1. HF on aminated m-HfO2(001) (3.8 bridging NH2 and 3.8 bridging OH per nm²), coverage 0.95 per nm², reacted: split into F (on Hf) and H (on N), 1 F-H bond opened: r2SCAN+rVV10 (remark: not checked against measurements; the surface is metastable, as it has a lower form; other products may be lower) reaction energy for chemisorption from the gas, with reaction at the surface (negative = exothermic) -2.19 eV